Simulation summary

Task: estimate the the study of doping limits (r2SCAN+rVV10, against HSE06's band edges) result for LiNbO3-type ZnSnO₃ (space group #161).
Answer: p-type pinning energy relative to the VBM 1.75 eV and depth of the n-type pinning level below the bottom of the conduction band -0.787 eV

Task: estimate the HSE06 result for Zn₂GaO₂N (space group #36).
Answer: calculated minimum direct energy gap 2.39 eV and calculated band gap in the presence of spin-orbit coupling 2.39 eV

Q: What does r2SCAN give for LiAg₃(1 1 1) (space group #221)?
A: The surface energy σ is 0.8 J/m².

Task: estimate the HSE06 result for BiScO3 (space group R3c).
Answer: calculated VBM–CBM gap 4.3 eV

Q: What does r2SCAN give for NbCo₂B₄ (space group #71)?
A: The density ρ is 7.19 g/cm³, the formation energy with respect to competing phases is 10 meV per atom, the cohesion energy is 6.29 eV/atom and the DOS at the Fermi level is 0.24 per eV per atom.

Q: What does RPBE give for CaCu₄Ga₂ (space group #136) (remark: −0.14 eV on another face)?
A: The E_ads(N) from RPBE is -0.36 eV.

Q: What does r2SCAN give for ErTa₃O₉ (space group #11)?
A: The density ρ is 9.44 g/cm³ and the formation energy with respect to competing phases is 1 meV per atom.

Task: estimate the r2SCAN result for Cu₅Al₃(0 0 1) (space group #65).
Answer: surface energy σ 1.4 J/m²